DFT results

Calculations on the gas-phase dissociative ionization e⁻ + ScPhCl2 → ScCl2 + Ph⁺ + 2 e⁻ with r2SCAN-D4//ωB97X-D3(BJ) (remark: not checked against measurements) yield a reaction threshold energy from thermochemistry at 0 K of 11.62 eV.

Calculations on the gas-phase ion-pair formation e⁻ + Ru(acac)2(cod) → Ru(acac)2⁻ + cod⁺ + e⁻ (acac: acetylacetonato, cod: 1,5-cyclooctadiene) with r2SCAN-D4//ωB97X-D3(BJ) (remark: not checked against measurements) yield a reaction threshold energy from thermochemistry at 0 K of 9.54 eV.

Calculations on the gas-phase dissociative electron attachment e⁻ + LaEt3 → LaEt2 + C2H5⁻ with ωB97M-V//ωB97X-D3(BJ) (remark: not checked against measurements) yield a reaction threshold energy from thermochemistry at 0 K of 3.04 eV.

With PBE0-D3(BJ)//ωB97X-D3(BJ), we obtain for the gas-phase dissociative electron attachment e⁻ + Sb(NEtMe)2(OH) → Sb(NEtMe)(OH)⁻ + NEtMe (remark: not checked against measurements) a reaction threshold energy from thermochemistry at 0 K of 1.25 eV.

With ωB97M-V//ωB97X-D3(BJ), we obtain for the gas-phase dissociative ionization e⁻ + SbH2(NHtBu) → SbH(NHtBu) + H⁺ + 2 e⁻ (remark: not checked against measurements) a reaction threshold energy from thermochemistry at 0 K of 16.10 eV.

With r2SCAN-D4//ωB97X-D3(BJ), we obtain for the Fe(CO)3⁺ + PF3⁻ channel in the electron-impact ion-pair dissociation of gas-phase Fe(CO)3(PF3) (remark: not checked against measurements; a ground state's spin is unsure) a reaction threshold energy from thermochemistry at 0 K of 9.54 eV.

With ωB97M-V//ωB97X-D3(BJ), we obtain for the gas-phase dissociative ionization e⁻ + MoF5(hmds) → MoF4(hmds) + F⁺ + 2 e⁻ (hmds: bis(trimethylsilyl)amido) (remark: not checked against measurements) a reaction threshold energy from thermochemistry at 0 K of 20.63 eV.

Calculations on the gas-phase dissociative electron attachment e⁻ + Se(OH)(OtBu) → Se(OH) + OtBu⁻ with B2GP-PLYP-D3(BJ)//ωB97X-D3(BJ) (remark: not checked against measurements) yield a reaction threshold energy from thermochemistry at 0 K of 0.71 eV.